Relaxed structures from a DFT study of the aqueous cleavage of the Si-O bond of SiF3-OTi(OH)3 (a cluster model of a silicate of Ti) by water (helped by H3PO4); 3 further explicit waters

They can include metastable forms and fragments. Learned potentials proposed many of the starting structures.

The reactants' complex (3 F, 14 H, 12 O, 1 P, 1 Si and 1 Ti atoms, singlet), relaxed in B3LYP-D4 in a continuum of water:
32
pbc="F F F"
O -0.206 2.266 1.107
Ti -1.292 0.534 1.102
O -0.283 -0.27 2.286
O -2.718 1.319 1.898
O -0.831 0.316 -0.706
Si -0.241 0.545 -2.139
F -0.971 1.767 -2.871
F 1.3 0.928 -2.193
F -0.442 -0.692 -3.118
O -1.102 -3.082 -0.559
O 3.084 -0.553 0.143
P 2.262 -1.79 0.311
O 3.304 -3.015 0.182
O 1.301 -1.93 -0.955
O 1.46 -1.969 1.577
O -1.124 4.035 -0.664
O 2.362 1.915 0.875
O -2.493 -1.156 0.683
H -0.506 2.96 0.452
H 0.447 -0.953 2.01
H -3.456 1.724 1.412
H -1.499 -3.32 -1.413
H 0.794 2.144 0.99
H -1.069 -3.912 -0.055
H 2.903 -3.889 0.328
H 0.443 -2.403 -0.783
H -1.216 3.627 -1.541
H -0.553 4.806 -0.81
H 2.739 2.496 0.197
H 2.604 0.99 0.593
H -2.983 -1.532 1.432
H -2.02 -1.91 0.231

The products' complex (3 F, 14 H, 12 O, 1 P, 1 Si and 1 Ti atoms, singlet), relaxed in B3LYP-D4 in a continuum of water:
32
pbc="F F F"
O -0.745 0.275 1.364
Ti -1.602 -1.154 0.637
O -3.064 -1.859 1.39
O -0.341 -2.329 1.823
O -0.919 -1.904 -0.899
Si 2.875 -0.553 0.482
F 4.217 -0.077 1.283
F 3.81 -1.42 -0.628
F 1.916 0.3 1.639
O 2.314 0.425 -0.751
O -1.27 2.766 0.622
P -0.709 2.982 -0.851
O 0.896 2.801 -0.721
O -1.063 4.353 -1.297
O -1.132 1.805 -1.719
O 2.107 -1.962 0.979
O 0.347 -0.148 -2.34
O -2.756 0.117 -0.539
H 0.232 0.284 1.519
H -3.455 -1.609 2.245
H 0.628 -2.221 1.564
H 1.836 1.245 -0.5
H 1.204 -0.012 -1.814
H -1.119 1.835 0.96
H 1.342 3.545 -0.282
H -1.37 -2.626 -1.37
H -0.133 -0.905 -1.866
H 2.401 -2.756 0.508
H -0.53 -3.282 1.827
H -0.232 0.692 -2.134
H -2.208 0.804 -1.035
H -3.479 0.591 -0.096

An intermediate (3 F, 14 H, 12 O, 1 P, 1 Si and 1 Ti atoms, singlet), relaxed in B3LYP-D4 in a continuum of water:
32
pbc="F F F"
O 1.243 -2.748 -2.786
Ti 1.002 -2.054 -1.118
O 1.005 -3.416 0.083
O 2.376 -0.827 -0.653
O -0.446 -1.089 -0.961
Si -1.816 -0.269 -0.32
F -2.003 -1.303 1.003
F -3.079 0.721 0.163
F -2.857 -1.171 -1.279
O 2.217 -0.727 2.195
O 1.242 1.571 2.039
P 0.451 1.719 0.72
O -0.002 3.207 0.7
O -0.723 0.766 0.698
O 1.384 1.526 -0.512
O 0.042 -2.373 2.434
O -1.87 3.564 -1.108
O -1.619 0.972 -1.771
H 0.8 -2.435 -3.591
H 0.677 -3.22 0.994
H 3.277 -0.926 -1.002
H 1.831 0.603 -0.603
H 2.433 -0.871 1.247
H 1.67 0.607 2.17
H -0.72 3.426 0.025
H 1.453 -1.333 2.367
H -0.254 -2.816 3.244
H -0.755 -1.963 2.034
H -2.741 3.819 -0.761
H -1.667 4.208 -1.808
H -1.768 1.941 -1.582
H -0.784 0.891 -2.262

An intermediate (3 F, 14 H, 12 O, 1 P, 1 Si and 1 Ti atoms, singlet), relaxed in B3LYP-D4 in a continuum of water:
32
pbc="F F F"
O 0.482 -0.689 -2.196
Ti -0.62 0.901 -1.978
O 0.451 2.242 -1.511
O -1.425 1.328 -3.538
O -1.774 0.488 -0.697
Si -3.159 0.052 0.092
F -4.141 0.683 -1.123
F -3.833 1.077 1.167
F -3.833 -1.415 -0.133
O -0.212 -2.62 -0.689
O 0.282 -1.129 1.504
P -0.885 -0.425 2.121
O -1.192 -0.939 3.595
O -0.655 1.12 2.269
O -2.227 -0.683 1.432
O 1.34 2.218 1.005
O 2.683 -0.091 0.884
O 2.985 -0.404 -1.79
H 1.503 -0.591 -2.091
H 0.799 2.335 -0.578
H -2.264 0.949 -3.848
H 0.378 -3.389 -0.731
H 0.202 -1.517 -1.647
H 2.989 -0.335 -0.8
H -0.431 -0.901 4.2
H 0.121 1.544 1.775
H 1.748 2.984 1.438
H 2.014 1.488 1.001
H 1.845 -0.547 1.161
H 3.361 -0.351 1.525
H -0.027 -2.18 0.181
H 3.493 -1.204 -1.999

An intermediate (3 F, 14 H, 12 O, 1 P, 1 Si and 1 Ti atoms, singlet), relaxed in B3LYP-D4 in a continuum of water:
32
pbc="F F F"
O -0.844 -0.299 -1.867
Ti 0.696 -0.069 -0.805
O 1.872 0.72 -1.953
O -0.154 -1.369 0.687
O 0.093 1.35 0.103
Si -0.408 2.623 1.014
F -0.555 2.45 2.629
F -0.752 4.066 0.342
F 1.197 3.168 1.248
O 1.322 -1.979 -1.657
O -2.395 -0.233 1.518
P -2.912 0.895 0.688
O -4.381 1.345 1.09
O -3.04 0.523 -0.833
O -2.131 2.215 0.822
O 3.532 1.789 1.18
O -0.319 -3.819 -0.546
O 2.359 -0.453 0.476
H -0.892 -0.983 -2.552
H 4.098 2.149 0.479
H -1.013 -0.994 1.037
H 0.8 -2.77 -1.367
H 2.519 0.255 -2.506
H 2.865 0.378 0.741
H -5.034 0.624 1.102
H -2.186 0.161 -1.269
H 2.739 2.367 1.194
H -0.339 -2.289 0.39
H -1.124 -4.083 -1.021
H 0.023 -4.632 -0.139
H 2.257 -2.202 -1.521
H 2.107 -0.904 1.297

An intermediate (3 F, 14 H, 12 O, 1 P, 1 Si and 1 Ti atoms, singlet), relaxed in B3LYP-D4 in a continuum of water:
32
pbc="F F F"
O 0.105 1.257 1.95
Ti 1.394 -0.215 1.649
O 2.257 -0.645 3.193
O 2.588 0.341 0.42
O 0.422 -1.498 1.029
Si -0.608 -2.649 0.237
F 0.411 -3.918 0.676
F -1.594 -2.891 1.574
F -1.503 -3.691 -0.751
O 0.585 3.44 0.499
O -0.031 1.044 -3.753
P 0.336 1.06 -2.213
O 0.834 2.52 -1.954
O 1.364 -0.003 -1.992
O -0.946 0.884 -1.362
O -2.307 0.452 1.651
O -1.609 -1.285 -0.338
O 0.549 -2.425 -1.318
H 0.253 2.108 1.445
H 2.063 -1.417 3.749
H 2.305 0.226 -0.523
H 1.388 3.896 0.805
H -0.123 4.103 0.551
H -0.699 1.697 -4.03
H 0.753 2.867 -1.01
H 0.859 -1.501 -1.56
H -0.884 0.989 1.867
H -2.635 0.002 2.445
H -2.158 -0.263 0.98
H -1.174 -0.067 -0.961
H -2.384 -1.594 -0.831
H 0.188 -2.822 -2.127

An intermediate (3 F, 14 H, 12 O, 1 P, 1 Si and 1 Ti atoms, singlet), relaxed in B3LYP-D4 in a continuum of water:
32
pbc="F F F"
O -0.941 1.39 0.862
Ti 0.927 0.362 1.447
O 2.4 -0.236 2.353
O 1.755 1.44 0.12
O 0.421 -1.042 0.542
Si -0.665 -2.309 0.052
F 0.285 -3.542 0.661
F -1.527 -2.167 1.534
F -1.867 -3.359 -0.5
O 0.968 2.121 2.778
O 0.381 1.396 -4.373
P 0.154 0.853 -2.898
O 0.699 2.055 -2.072
O 1.109 -0.359 -2.688
O -1.277 0.501 -2.643
O -0.427 -0.296 3.004
O -1.885 -0.837 -0.526
O 0.075 -2.294 -1.529
H -0.802 2.074 0.186
H 2.963 0.336 2.898
H 2.427 2.081 0.401
H 1.205 1.962 3.707
H 0.18 2.689 2.797
H -0.018 0.845 -5.069
H 1.147 1.811 -1.161
H 0.679 -1.189 -2.187
H -1.506 0.71 0.431
H -1.026 0.364 3.388
H -0.99 -1.013 2.625
H -1.667 -0.374 -1.406
H -2.819 -1.1 -0.561
H -0.359 -2.877 -2.169

An intermediate (3 F, 14 H, 12 O, 1 P, 1 Si and 1 Ti atoms, singlet), relaxed in B3LYP-D4 in a continuum of water:
32
pbc="F F F"
O -0.77 0.079 -1.961
Ti 1.058 -0.22 -0.888
O 2.044 0.15 -2.363
O 0.707 -1.971 -0.696
O 0.356 0.911 0.333
Si -0.096 1.103 1.904
F 1.503 0.867 2.476
F -1.75 1.386 1.413
F -0.102 2.589 2.567
O 5.009 0.645 -0.743
O -3.871 -3.013 0.584
P -2.916 -1.911 0.375
O -1.515 -2.105 1.086
O -3.498 -0.544 0.907
O -2.588 -1.768 -1.158
O -2.013 2.227 -1.231
O -0.649 -0.238 2.744
O 2.767 -0.251 0.3
H -1.261 0.945 -1.748
H 2.349 1.034 -2.627
H -0.006 -2.224 -0.067
H 4.899 0.71 -1.706
H -0.715 0.001 -2.928
H 5.748 0.027 -0.621
H -1.246 -1.435 1.789
H -2.861 0.201 1.046
H -2.95 2.229 -1.483
H -2.007 2.079 -0.264
H -1.9 -1.097 -1.419
H 0.024 -0.672 3.292
H 3.632 0.092 -0.082
H 2.616 0.172 1.171

An intermediate (3 F, 14 H, 12 O, 1 P, 1 Si and 1 Ti atoms, singlet), relaxed in B3LYP-D4 in a continuum of water:
32
pbc="F F F"
O -1.013 1.569 2.203
Ti 0.428 0.651 0.889
O 0.227 3.817 3.002
O -0.194 1.619 -0.606
O 1.505 -0.492 0.035
Si 1.958 -1.996 -0.492
F 3.439 -2.542 -0.062
F 2.594 -1.38 -1.924
F 1.335 -2.722 0.963
O 1.614 1.81 1.622
O -0.269 0.563 -2.889
P -1.175 -0.688 -3.07
O -1.94 -0.349 -4.415
O -0.273 -1.911 -3.467
O -2.068 -0.965 -1.91
O 0.912 -2.948 -1.398
O 0.585 -0.724 2.561
O -1.338 -0.566 0.583
H 0.199 -2.356 -2.687
H -1.945 1.58 1.939
H -0.736 2.415 -0.495
H 1.347 2.608 2.128
H 0.341 4.012 3.946
H -0.267 1.012 -1.951
H 0.812 -1.613 2.204
H -0.77 2.465 2.547
H -2.518 -1.056 -4.752
H 0.309 -3.502 -0.879
H 0.056 4.674 2.579
H -0.182 -0.833 3.147
H -1.61 -0.719 -0.37
H -1.364 -1.431 1.019

An intermediate (3 F, 14 H, 12 O, 1 P, 1 Si and 1 Ti atoms, singlet), relaxed in B3LYP-D4 in a continuum of water:
32
pbc="F F F"
O -0.773 2.541 1.478
Ti 0.679 1.227 0.521
O -1.704 1.04 3.541
O 0.124 1.854 -1.17
O 1.692 -0.14 -0.009
Si 2.065 -1.753 -0.142
F 3.505 -2.265 0.441
F 2.754 -1.535 -1.663
F 1.385 -2.065 1.426
O 1.963 2.446 0.958
O 0.092 0.289 -3.147
P -0.887 -0.918 -3.075
O -1.581 -0.862 -4.498
O -0.056 -2.249 -3.134
O -1.832 -0.862 -1.926
O 0.973 -2.834 -0.821
O 0.693 0.308 2.465
O -1.146 0.057 0.443
H 0.351 -2.529 -2.248
H -0.431 3.383 1.819
H 1.829 3.376 1.196
H -0.519 2.577 -1.238
H -1.776 1.405 4.438
H 0.083 0.943 -2.339
H 0.883 -0.648 2.347
H -1.267 2.122 2.227
H -2.173 -1.608 -4.699
H 0.326 -3.206 -0.203
H -2.492 0.486 3.421
H -0.136 0.397 2.993
H -1.402 -0.291 -0.46
H -1.226 -0.688 1.058

An intermediate (3 F, 14 H, 12 O, 1 P, 1 Si and 1 Ti atoms, singlet), relaxed in B3LYP-D4 in a continuum of water:
32
pbc="F F F"
O 1.387 1.208 2.003
Ti 0.668 2.31 0.718
O 1.252 4.011 0.922
O 1.132 1.629 -0.902
O -1.132 2.287 0.834
Si -2.68 1.779 0.811
F -3.358 3.302 0.803
F -3.383 1.424 -0.613
F -3.382 1.431 2.236
O 2.733 -4.335 -1.829
O 1.606 -0.93 -0.986
P 0.321 -1.83 -0.94
O 0.291 -2.537 0.463
O -0.934 -1.074 -1.247
O 0.544 -2.986 -1.957
O -2.176 -0.03 0.807
O -0.736 1.242 -2.725
O -0.259 -0.878 2.418
H 1.953 1.521 2.728
H 1.956 4.425 0.396
H 0.449 1.631 -1.643
H 1.42 -3.508 -1.89
H 3.476 -3.839 -2.211
H 1.458 0.07 -0.921
H 0.116 -1.935 1.256
H 2.995 -4.503 -0.908
H -1.752 -0.394 -0.031
H -1.565 -0.322 1.544
H -1.535 1.774 -2.589
H -0.926 0.377 -2.291
H -0.338 -1.186 3.334
H 0.4 -0.134 2.407

An intermediate (3 F, 14 H, 12 O, 1 P, 1 Si and 1 Ti atoms, singlet), relaxed in B3LYP-D4 in a continuum of water:
32
pbc="F F F"
O 0.635 -1.809 -2.022
Ti 0.465 -1.686 -0.166
O 0.02 -3.403 0.204
O 1.588 0.123 -0.473
O -1.137 -0.866 -0.014
Si -2.472 0.02 -0.301
F -3.248 -0.127 -1.723
F -2.877 1.188 0.775
F -3.534 -1.039 0.426
O 0.839 -1.135 1.85
O 0.082 1.162 2.761
P 0.057 2.412 1.932
O 1.069 3.513 2.487
O -1.348 3.165 2.107
O 0.368 2.257 0.462
O -0.25 0.447 -3.231
O 2.55 -2.369 0.118
O -1.494 1.36 -1.152
H 0.07 -0.434 -2.905
H 0.594 -4.185 0.208
H 1.757 0.328 -1.406
H 1.181 0.949 -0.074
H -2.098 2.63 1.78
H 0.547 -0.225 2.187
H 1.066 3.613 3.455
H 1.744 -1.278 2.166
H -0.835 0.255 -3.98
H 0.478 -2.67 -2.441
H 2.766 -3.251 -0.227
H 3.229 -1.769 -0.233
H -1.024 1.044 -1.999
H -0.789 1.779 -0.567

An intermediate (3 F, 14 H, 12 O, 1 P, 1 Si and 1 Ti atoms, singlet), relaxed in B3LYP-D4 in a continuum of water:
32
pbc="F F F"
O 1.241 0.824 -0.554
Ti 0.218 1.182 1.272
O 1.419 -0.522 1.822
O 2.156 2.154 1.718
O -1.162 0.13 0.777
Si -2.497 -0.515 0.109
F -3.241 -0.886 1.551
F -3.738 0.436 -0.333
F -2.475 -2.099 -0.312
O -0.305 2.812 0.542
O 1.392 -2.589 0.226
P 0.88 -2.646 -1.181
O -0.356 -3.658 -1.3
O 0.51 -1.328 -1.824
O 1.94 -3.333 -2.157
O -1.845 -0.205 -1.614
O -0.179 1.437 3.027
O -1.515 2.36 -1.868
H 1.005 -0.015 -1.059
H 1.407 -1.307 1.188
H 2.441 2.845 1.099
H -0.645 3.519 1.113
H 2.208 0.894 -0.558
H 1.223 -0.875 2.703
H -1.179 -3.303 -0.909
H 2.915 1.557 1.826
H -1.699 0.787 -1.793
H -0.965 -0.663 -1.783
H 2.397 -4.106 -1.784
H 0.412 1.882 3.656
H -0.904 2.614 -2.576
H -1.062 2.617 -1.025

The products' complex (3 F, 14 H, 12 O, 1 P, 1 Si and 1 Ti atoms, singlet), relaxed in B3LYP-D4 in a continuum of water:
32
pbc="F F F"
O 1.27 -1.918 -1.881
Ti 0.845 -0.291 -1.21
O 1.998 0.838 -1.977
O 1.77 -0.775 0.508
O -0.761 -0.297 -2.498
Si -2.263 -1.379 1.023
F -1.032 -2.025 0.241
F -3.121 -0.609 -0.07
F -3.142 -2.619 1.485
O -1.882 -0.52 2.294
O -0.849 1.805 2.026
P -0.663 2.125 0.554
O 0.67 3.024 0.5
O -1.791 2.814 -0.154
O -0.311 0.781 -0.181
O 2.486 -3.266 0.993
O -2.418 1.679 -2.5
O 1.391 0.422 2.799
H 0.848 -2.787 -1.79
H 2.009 1.79 -1.771
H 2.07 -1.713 0.692
H -2.211 2.155 -1.648
H -1.481 0.419 2.227
H 0.608 1.003 2.636
H 0.816 3.457 -0.358
H -1.409 0.489 -2.547
H 1.624 -0.294 1.386
H 3.434 -3.423 0.856
H -2.25 2.323 -3.205
H 2.33 -3.502 1.922
H -0.704 -0.73 -3.363
H 2.12 1.025 3.011

The reactants' complex (3 F, 14 H, 12 O, 1 P, 1 Si and 1 Ti atoms, singlet), relaxed in B3LYP-D4 in a continuum of water:
32
pbc="F F F"
O 1.731 0.451 -0.601
Ti 1.084 1.428 1.114
O 1.689 -0.352 2.05
O 0 2.722 -0.095
O -0.007 1.853 2.666
Si -1.353 1.577 3.422
F -1.531 0.074 3.931
F -1.494 2.465 4.742
F -2.67 1.904 2.582
O -0.993 0.032 0.641
O -0.697 -2.232 -0.886
P -0.303 -1.865 -2.286
O -1.536 -2.007 -3.297
O 0.234 -0.476 -2.517
O 0.765 -2.968 -2.739
O -1.236 1.778 -2.165
O 1.15 -2.686 1.04
O 2.401 2.362 1.357
H 1.144 0.096 -1.342
H 1.55 -0.421 3.007
H -0.515 2.361 -0.896
H -0.89 -0.79 0.105
H 0.505 -2.577 0.295
H 1.469 -1.256 1.645
H -2.009 -2.855 -3.235
H -1.644 0.559 0.154
H -2.165 1.556 -1.996
H -0.783 0.915 -2.339
H 1.145 -2.822 -3.623
H 1.94 -3.081 0.641
H 0.447 3.533 -0.38
H 2.575 0.723 -0.993

An intermediate (3 F, 14 H, 12 O, 1 P, 1 Si and 1 Ti atoms, singlet), relaxed in B3LYP-D4 in a continuum of water:
32
pbc="F F F"
O -1.399 -1.414 2.458
Ti -0.384 -1.122 0.967
O 1.436 -1.071 1.911
O 0.038 -3.332 0.943
O -0.468 0.574 0.778
Si -0.655 2.309 0.394
F -0.819 3.918 -0.069
F -2.309 2.055 0.185
F -0.811 2.681 2.02
O 0.676 -1.33 -0.858
O 2.899 0.827 1.095
P 2.322 1.674 -0.014
O 3.367 2.84 -0.377
O 1.103 2.521 0.437
O 1.962 0.898 -1.278
O -1.987 -1.625 -0.287
O -2.258 0.049 -2.342
O -0.475 1.854 -1.444
H -1.617 -2.289 2.817
H 2.073 -0.32 1.598
H -0.374 -3.876 1.633
H -0.106 -3.81 0.11
H 1.943 -1.897 1.966
H 1.245 -0.52 -1.068
H 4.266 2.517 -0.555
H 1.212 -2.118 -1.038
H -2.122 -1.032 -1.08
H -2.848 -1.706 0.154
H -2.034 -0.328 -3.209
H -1.151 1.209 -1.787
H 0.428 1.458 -1.62
H -3.156 0.407 -2.441
